DFT results

Calculations on the initial uptake of tetrakis(tert-butoxo)hafnium with no inhibitor on clean Cu(111) versus β-Si3N4(0001) with surface densities of 6.0 nm⁻² OH and 6.0 nm⁻² NH (precursor at 10 Pa) with transition-state theory on rev-vdW-DF2//r2SCAN+rVV10 (no better than guessing on published processes) (remark: this method missed its lab check on sticking probabilities; first steps on ideal surfaces, not a film's selectivity; the slab has a lower form; this approach missed its lab check on selectivity) yield a log10 of the uptake rate on Cu(111) over that on hydroxylated Si3N4 (150 °C) of 1.1.